1. Ti2IrCo (R-3m, No. 166), Ta at the Ti position, on 1 of 16 sublattice sites: PBEsol electronic DOS in a window of about ±0.4 eV centered on the Fermi energy 0.881 states/eV per atom, total spin magnetic moment of the cell 0.015 μB, maximum site-projected spin moment 1.184 μB
2. V3W (Fm-3m, No. 225), neutral H at an interstitial site, simulation box of 32 atoms: SG4 electronic DOS in a window of about ±0.4 eV centered on the Fermi energy 1.275 states/eV per atom
3. Ru3NiAl4 (Pmmm, No. 47): r²SCAN electronic DOS in a window of about ±0.4 eV centered on the Fermi energy 0.521 states/eV per atom
4. HfPtGa (P-62c, No. 190), In at the Ga position, on 1 of 12 sublattice sites: r²SCAN electronic DOS in a window of about ±0.4 eV centered on the Fermi energy 0.290 states/eV per atom
5. Hf3ZrN4 (R3m, No. 160), neutral N vacancy (site 3 of 4), simulation box of 32 atoms: PBEsol electronic DOS in a window of about ±0.4 eV centered on the Fermi energy 0.369 states/eV per atom
6. La3PdGa3Ge2 (P-62m, No. 189): AM05 electronic DOS in a window of about ±0.4 eV centered on the Fermi energy 0.446 states/eV per atom
7. Ti4NbMo3C4 (R3m, No. 160), neutral Nb-on-Ti antisite (site 2 of 2), simulation box of 24 atoms: PBEsol electronic DOS in a window of about ±0.4 eV centered on the Fermi energy 0.771 states/eV per atom
8. Mg2RuCoSb2 (C2/c, No. 15), Fe at the Co position, on 1 of 4 sublattice sites: HSE06 electronic DOS in a window of about ±0.4 eV centered on the Fermi energy 0.260 states/eV per atom, spin polarization P close to the Fermi level 32.17 %, total spin magnetic moment of the cell 7.15 μB, maximum site-projected spin moment 3.184 μB
9. RuPdAs (F-43m, No. 216): MS0 electronic DOS in a window of about ±0.4 eV centered on the Fermi energy 0.452 states/eV per atom
10. Co3Pt2NiSi3 (P3m1, No. 156): rVV10 electronic DOS in a window of about ±0.4 eV centered on the Fermi energy 0.739 states/eV per atom
11. InPd2SbBi (C2/m, No. 12): optB88-vdW electronic DOS in a window of about ±0.4 eV centered on the Fermi energy 0.390 states/eV per atom
12. Y2Pd5Ag (I4/mmm, No. 139), Mg at the Ag position, on 1 of 4 sublattice sites: HSE06 (remark: doubtful) electronic DOS in a window of about ±0.4 eV centered on the Fermi energy 0.137 states/eV per atom
13. Cr3Si-type Ti3Pt: PBEsol electronic DOS in a window of about ±0.4 eV centered on the Fermi energy 1.211 states/eV per atom
14. Ti3FeCoIr (I4/mmm, No. 139): r²SCAN electronic DOS in a window of about ±0.4 eV centered on the Fermi energy 0.532 states/eV per atom, spin polarization P close to the Fermi level 47.92 %, maximum site-projected spin moment 1.582 μB
15. HfPt8 (C2/m, No. 12): PBEsol electronic DOS in a window of about ±0.4 eV centered on the Fermi energy 0.841 states/eV per atom
16. TaMo3W4B4 (Amm2, No. 38): HSE12s+SOC electronic DOS in a window of about ±0.4 eV centered on the Fermi energy 0.402 states/eV per atom